Computed values

Compound	System	Functional	Remark	Largest ∠C–Fe–P [deg]
gaseous Fe(CO)3(PH3)⁺	doublet, cation of: tricarbonyl(phosphine)iron	ωB97X-D3(BJ)	a ground state's spin is unsure	179